{"compound": "BiSnCsBr₆", "space_group": "P3̄1c", "method": "r²SCAN", "electron effective mass [m_e]": 0.72}
{"compound": "AgBC₄N₄", "space_group": "P4̄3m", "system": "+1.6% uniaxial strain along [001], other dimensions held", "method": "LDA", "electron effective mass [m_e]": 2.87}
{"compound": "Al₆Se₅S", "space_group": "P3m1", "system": "+3% biaxial strain in the (0001) plane", "method": "r²SCAN+D3(BJ)", "electron effective mass [m_e]": 0.46}
{"compound": "HgKPS₄", "space_group": "I4̄", "method": "PBEsol", "electron effective mass [m_e]": 0.64}
{"compound": "CaH₂F₄", "space_group": "Fddd", "method": "EV93", "electron effective mass [m_e]": 0.60}
{"compound": "C6H6I2N2O", "space_group": "P-1", "method": "r²SCAN+D3(BJ)-ATM", "electron effective mass [m_e]": 2.63}
{"compound": "C2H8MnN2O4Te2", "space_group": "P21/c", "system": "at 8 GPa", "method": "rVV10", "electron effective mass [m_e]": 0.64}
{"compound": "C₃H₃BrN₂O₃", "space_group": "P2₁/m", "method": "r²SCAN+D3(BJ)", "electron effective mass [m_e]": 4.55}